formula; space group; case; theory; remark; density of states within about 0.4 eV of the Fermi energy [states/eV per atom]
Sc7Te; Cmcm; Br substituting for Te, 1 in 4; PBEsol; doubtful: it relaxed to a cell whose proportions differ from the given one's by over 8%; 1.297